crystal & space group & method & electron effective mass [m_e] \\
\hline
C16H20CoMo6N6O22 & P-1 & r²SCAN+rVV10 & 6.20 \\
C14H10FNO2 & P21, monoclinic & r²SCAN+rVV10 & 5.10 \\
DyTaO4 & C2/c & r2SCAN meta-GGA & 1.50 \\
Ba2CaAg2CuF14 & C2/c & r2SCAN meta-GGA & 44.00 \\
CsLiHgBr4 & P21/m, monoclinic & r²SCAN+rVV10 & 0.60 \\
Rb3CeNb2O8 & P-3m1 & r²SCAN+U & 1.70 \\
hexacyanocobaltic acid & P-31m, trigonal & r2SCAN meta-GGA & 3.90 \\
KPdCl3 & C2/m, monoclinic & r²SCAN+rVV10 & 2.00 \\
KTaWO6 & Ima2, orthorhombic & r2SCAN meta-GGA & 1.70 \\
C16H14F3N5O & P21, monoclinic & r²SCAN+rVV10 & 48.00 \\
Zn2MnPd2O8 & C2/m & r2SCAN meta-GGA & 1.30 \\
Rb2PaBr4Cl2 & C2/m, monoclinic & r²SCAN+rVV10 & 8.60 \\
Na2ReCl6 & R-3, rhombohedral & r²SCAN+rVV10 & 6.20 \\
NaNpO2(AsO4) & P-1 & r2SCAN meta-GGA & 4.40 \\
CsRb3Se2 & Pmc21 & r²SCAN+rVV10 & 0.29 \\
Re3HS4 & C2/m & r2SCAN meta-GGA & 0.63 \\